diamond-cubic Ge (Fd-3m), interstitial F, at the measured lattice, charge -1, atom: Ge with 4 Ge at 2.45 to 2.47 Å, 4.8 Å from the defect / r2SCAN ΔSCF (remark: such values missed their lab check; one k-point can split like atoms by about 0.3 eV) / ΔE_B(Ge 2p) relative to the perfect crystal -0.33 eV / initial-state Ge 2p binding-energy shift with respect to the pristine crystal -0.31 eV / final-state relaxation contribution to the Ge 2p BE shift from the perfect-lattice value -0.02 eV